Calculated properties

Crystal	Case	Method	Result
gaseous In(CH2SiMe3)Cl2	-	PBE0-D3(BJ)	R(In-C), central atom-ligand 2.124 Å; R(In-Cl), central atom-ligand 2.326 Å; central In atomic charge from intrinsic atomic orbitals 0.98 e; central-atom In charge from Bader charge analysis 1.45 e
gaseous InMe2(O2CH)	-	PBE0-D3(BJ)	R(In-C), central atom-ligand 2.133 Å; R(In-O), central atom-ligand 2.262 Å; central In atomic charge from intrinsic atomic orbitals 1.12 e; central-atom In charge from Bader charge analysis 1.43 e
gaseous InMe(SiH3)	name: methyl(silyl)indium	ωB97X-D3(BJ)	d(In–C) 2.174 Å; d(In–Si) 2.583 Å; C–In–Si angle 122 °
gaseous InEt	name: ethylindium	ωB97X-D3(BJ)	In(center)–C(ligand) distance 2.227 Å
gaseous InMe2(NHMe)	name: dimethyl(methylamido)indium	ωB97X-D3(BJ)	In(center)–C(ligand) distance 2.139 Å; d(In–N) 2.021 Å; C–In–C angle 132 °; smallest C–In–N valence angle 113 °; largest carbon–indium–nitrogen bond angle 115 °
gas-phase ligand-exchange reaction In(CH3)3 + Zn(C2H5)2 → In(C2H5)(CH3)2 + Zn(C2H5)(CH3)	-	ωB97X-D3(BJ)	length of the newly formed In–C bond in the first product 2.16 Å; Mayer bond order between the newly bonded In and C atoms in the first product 0.97; first product's Hirshfeld charge on indium 0.59 e; Zn-C bond length in the second product (bond formed by the reaction) 1.94 Å; Mayer's bond order for the new zinc-carbon bond in the second-listed product 1.01; Hirshfeld charge of the zinc atom in the second product 0.48 e
gaseous InMe2(OCH2CF3)	name: dimethyl(2,2,2-trifluoroethoxo)indium	ωB97X-D3(BJ)	In(center)–C(ligand) distance 2.128 Å; d(In–O) 2.040 Å; C–In–C angle 141 °; smallest C–In–O valence angle 108 °; largest carbon–indium–oxygen bond angle 111 °
gaseous InMe2(NEtMe)	name: (ethylmethylamido)dimethylindium	ωB97X-D3(BJ)	In(center)–C(ligand) distance 2.139 Å; d(In–N) 2.025 Å; C–In–C angle 133 °; smallest C–In–N valence angle 113 °; largest carbon–indium–nitrogen bond angle 114 °
gaseous InMe3⁻	doublet, anion of: trimethylindium (TMIn)	ωB97X-D3(BJ)	In(center)–C(ligand) distance 2.229 Å; C–In–C angle 108 °
gaseous InMe2(SiH3)⁻	doublet, anion of: dimethyl(silyl)indium	ωB97X-D3(BJ)	In(center)–C(ligand) distance 2.220 Å; d(In–Si) 2.603 Å; C–In–C angle 108 °; C–In–Si angle 110 °
gaseous InMe3(NHMe2)	name: (dimethylamine)trimethylindium	ωB97X-D3(BJ)	In(center)–C(ligand) distance 2.170 Å; d(In–N) 2.380 Å; smallest C–In–C bond angle 118 °; maximum bond angle θ(C-In-C) 119 °; smallest C–In–N valence angle 96 °; largest carbon–indium–nitrogen bond angle 97 °
gaseous InMe2(NCO)	-	PBE0-D3(BJ)	R(In-C), central atom-ligand 2.130 Å; R(In-N), central atom-ligand 2.075 Å; central In atomic charge from intrinsic atomic orbitals 1.11 e; central-atom In charge from Bader charge analysis 1.39 e
gaseous In(vinyl)⁺	doublet, cation of: vinylindium	ωB97X-D3(BJ)	In(center)–C(ligand) distance 2.281 Å
gaseous [InEtCl2]2	-	PBE0-D3(BJ)	R(In-C), central atom-ligand 2.140 Å; shortest center-to-ligand In-Cl distance 2.325 Å; longest center-to-ligand In-Cl distance 2.549 Å; central In atomic charge from intrinsic atomic orbitals 0.90 e; central-atom In charge from Bader charge analysis 1.46 e; M···M distance (M = central atom) 3.666 Å